DFT results

Crystal; Space group; Theory; Remark; Mixing energy relative to NbTe4 and TaTe4 in the P4/mcc structure [meV/atom]
TaNbTe8; P422, #89; r2SCAN meta-GGA; doubtful: the cell and its end members may not have kept one structure; -0.862